According to r2SCANh, B₂PN (Amm2) (remark: doubtful: it includes the strain energy of another functional's geometry) has an energy of mixing ΔE_mix (reference states: BN and BP, both in space group Fmm2) of 433.5 meV atom⁻¹.